First-principles data

| Crystal | Space group | Method | Result | lab value |
|---|---|---|---|---|
| ZnLa2Rb2Te5 | Cmcm, #63 | r²SCAN+rVV10 | average volume per atom 39 A^3/atom | - |
| MnO2 | P2_1/c, #14 | r2SCAN | theoretical density 5.32 g/cm3; formation energy with respect to competing phases 13 meV per atom; cohesive energy per atom 4.96 eV atom⁻¹ | MnO2 (phase not stated): density = 5.03 g/cm³ (given as specific gravity), cohesive energy = 1299.1 kJ/mol (298.15 K, atomisation enthalpy at 298 K) |